Computed values

With r²SCAN, we obtain for TaN (P-6m2) (WC-type structure, in shear on (10-11) along [-12-10], other stresses relaxed) a true shear stress at a shear strain of 21% of 30.5 GPa.
With PBEsol, we obtain for Al2O3 (R-3c) (corundum-type structure, in shear on (0001) along [1-100], other stresses relaxed) a true shear stress at a shear strain of 1.4% of 1.95 GPa, a true shear stress at a shear strain of 3.5% of 4.79 GPa, a true shear stress at a shear strain of 7% of 9.24 GPa, a true shear stress at a shear strain of 10.5% of 13.1 GPa, a true shear stress at a shear strain of 14% of 15.9 GPa and a true shear stress at a shear strain of 17.5% of 17.2 GPa.
Calculations on ZrN (Fm-3m) (in shear on (111) along [11-2], other stresses relaxed) with r²SCAN yield a true shear stress at a shear strain of 21% of 32.3 GPa and a true shear stress at a shear strain of 24.5% of 35.1 GPa.
With r²SCAN, we obtain for Si (Fd-3m) (in shear on (110) along [1-10], other stresses relaxed) a true shear stress at a shear strain of 1.4% of 0.75 GPa, a true shear stress at a shear strain of 3.5% of 1.87 GPa, a true shear stress at a shear strain of 7% of 3.69 GPa, a true shear stress at a shear strain of 10.5% of 5.41 GPa, a true shear stress at a shear strain of 14% of 6.88 GPa and a true shear stress at a shear strain of 17.5% of 8.08 GPa.
Calculations on GaN (P63mc) (wurtzite structure, under a constant hydrostatic tension of 2 GPa, in shear on (0001) along [1-100], other stresses relaxed, stress and strain counted from the hydrostatic state) with r²SCAN yield a true shear stress at a shear strain of 21% of 17.2 GPa, a true shear stress at a shear strain of 24.5% of 19.0 GPa, a true shear stress at a shear strain of 28% of 20.3 GPa, a true shear stress at a shear strain of 31.5% of 21.2 GPa, a true shear stress at a shear strain of 33.4% of 21.5 GPa and a true shear stress at a shear strain of 35% of 21.3 GPa.
With RPBE, we obtain for AlN (P63mc) (wurtzite structure, under a constant hydrostatic pressure of 4 GPa, in shear on (0001) along [1-100], other stresses relaxed, stress and strain counted from the hydrostatic state) a true shear stress at a shear strain of 1.4% of 1.56 GPa, a true shear stress at a shear strain of 3.5% of 3.88 GPa, a true shear stress at a shear strain of 7% of 7.55 GPa, a true shear stress at a shear strain of 10.5% of 10.8 GPa, a true shear stress at a shear strain of 14% of 13.6 GPa and a true shear stress at a shear strain of 17.5% of 15.9 GPa.
With RPBE, we obtain for RuAl (Pm-3m) (in shear on (112) along [-1-11], other stresses relaxed) (remark: past the first instability in r2SCAN) a true shear stress at a shear strain of 22.5% of 14.8 GPa, a true shear stress at a shear strain of 24.5% of 14.4 GPa and a true shear stress at a shear strain of 28% of 12.5 GPa.
Calculations on MgO (Fm-3m) (in shear on (111) along [11-2], other stresses relaxed) with RPBE (remark: past the first instability in r2SCAN) yield a true shear stress at a shear strain of 42% of 22.4 GPa, a true shear stress at a shear strain of 45.5% of 22.1 GPa and a true shear stress at a shear strain of 49% of 21.6 GPa.
With RPBE, we obtain for GaAs (F-43m) (in shear on (110) along [001], other stresses relaxed) a true shear stress at a shear strain of 1.4% of 0.68 GPa, a true shear stress at a shear strain of 3.5% of 1.71 GPa, a true shear stress at a shear strain of 7% of 3.40 GPa, a true shear stress at a shear strain of 10.5% of 5.02 GPa, a true shear stress at a shear strain of 14% of 6.54 GPa and a true shear stress at a shear strain of 17.5% of 7.86 GPa.
With r²SCAN, we obtain for LiTaO3 (R3c) (LiNbO3-type structure, in shear on (0001) along [-1100], other stresses relaxed) a true shear stress at a shear strain of 1.4% of 1.41 GPa, a true shear stress at a shear strain of 3.5% of 3.60 GPa, a true shear stress at a shear strain of 7% of 7.19 GPa, a true shear stress at a shear strain of 10.5% of 10.3 GPa and a true shear stress at a shear strain of 14% of 12.8 GPa.
Calculations on Au (Fm-3m) (in shear on (111) along [-1-12], other stresses relaxed) with RPBE (remark: past the first instability in r2SCAN) yield a true shear stress at a shear strain of 24.5% of 1.33 GPa.
Calculations on Mo (Im-3m) (in shear on (110) along [001], other stresses relaxed) with r²SCAN yield a true shear stress at a shear strain of 1.4% of 1.41 GPa, a true shear stress at a shear strain of 3.5% of 3.62 GPa, a true shear stress at a shear strain of 7% of 7.29 GPa, a true shear stress at a shear strain of 10.5% of 10.6 GPa, a true shear stress at a shear strain of 14% of 13.7 GPa and a true shear stress at a shear strain of 17.5% of 16.2 GPa.
With PBEsol, we obtain for an ordered alloy with Ga on 1 of 4 In sites in InP (F-43m) (neutral In3GaP4 cell of symmetry P-43m, in shear on (111) along [11-2], other stresses relaxed) a true shear stress at a shear strain of 1.4% of 0.39 GPa, a true shear stress at a shear strain of 3.5% of 0.94 GPa, a true shear stress at a shear strain of 7% of 1.77 GPa, a true shear stress at a shear strain of 10.5% of 2.47 GPa, a true shear stress at a shear strain of 14% of 3.05 GPa and a true shear stress at a shear strain of 17.5% of 3.52 GPa.
With PBEsol, we obtain for WSi2 (I4/mmm) (C11b structure, in shear on (013) along [100], other stresses relaxed) a true shear stress at a shear strain of 1.4% of 2.97 GPa, a true shear stress at a shear strain of 3.5% of 7.38 GPa, a true shear stress at a shear strain of 7% of 14.3 GPa, a true shear stress at a shear strain of 10.5% of 20.3 GPa, a true shear stress at a shear strain of 14% of 25.2 GPa and a true shear stress at a shear strain of 17.5% of 28.4 GPa.
With RPBE, we obtain for Rh (Fm-3m) (under a constant hydrostatic pressure of 4 GPa, in shear on (111) along [11-2], other stresses relaxed, stress and strain counted from the hydrostatic state) a true shear stress at a shear strain of 15.3% of 11.9 GPa, a true shear stress at a shear strain of 17.5% of 11.6 GPa and a true shear stress at a shear strain of 21% of 9.90 GPa.
Calculations on SiC (F-43m) (in shear on (111) along [-1-12], other stresses relaxed) with RPBE yield a true shear stress at a shear strain of 21% of 37.8 GPa, a true shear stress at a shear strain of 24.5% of 43.0 GPa, a true shear stress at a shear strain of 28% of 46.6 GPa, a true shear stress at a shear strain of 29.5% of 47.1 GPa, a true shear stress at a shear strain of 31.5% of 46.2 GPa and a true shear stress at a shear strain of 35% of 38.3 GPa.